Simulation summary

r2SCAN run on Mg7InGa5 (space group Imm2) finished: B0 = 48 GPa